Computed values

Compound  Case  Functional  Remark  Result
zinc-blende phase of Al0.67Sc0.33N in which beryllium substitution for 12.5% of the cations is compensated by vacancies on 4.17% of the nitrogen sublattice  no applied stress, one SQS realization with cell contents Al26Sc16Be6N46  r²SCAN+rVV10  -  mean Bader net atomic charge on aluminum 2.48 e; mean Bader net atomic charge on scandium 1.86 e; mean Bader net atomic charge on beryllium 1.71 e; mean Bader net atomic charge on nitrogen -2.27 e
interstitial oxygen in amorphous indium gallium oxide (In:Ga = 1:5)  -  r2SCAN  a learned potential made the glass; not checked against measurements, and a related check on crystals missed  site-to-site standard deviation of the 0/-2 thermodynamic transition level 0.21 eV; standard deviation over sites of the (0/-2) transition level above the valence band maximum 0.24 eV